Computed values

[r²SCAN] IrO2 (iridium oxide) (space group P4_2/mnm), solute Pd atoms, chemical potentials bounded by the elemental phases or spontaneous vacancy formation, competing compounds not considered (remark: not checked against measurements): equilibrium interstitial diffusion activation energy Q in the Ir-rich limit, measured from its lowest-energy site = 3.95 eV, equilibrium interstitial diffusion activation energy Q in the O-rich limit, measured from its lowest-energy site = 6.81 eV
[RPBE on r2SCAN geometries] Ta4N5 (tantalum nitride) (space group I4/m), solute Be atoms, chemical potentials bounded by the elemental phases or spontaneous vacancy formation, competing compounds not considered (remark: not checked against measurements; this route is in doubt): equilibrium interstitial diffusion activation energy Q in the Ta-rich limit, measured from its lowest-energy site = 4.40 eV, equilibrium interstitial diffusion activation energy Q in the N-rich limit, measured from its lowest-energy site = 5.97 eV
[r²SCAN] TaN (space group P-6m2), dissolved Re, rich limits set by the pure elements or spontaneous vacancies, ignoring other compounds (remark: not checked against measurements): equilibrium interstitial diffusion activation energy Q in the Ta-rich limit, measured from its lowest-energy site = 11.78 eV, equilibrium interstitial diffusion activation energy Q in the N-rich limit, measured from its lowest-energy site = 14.44 eV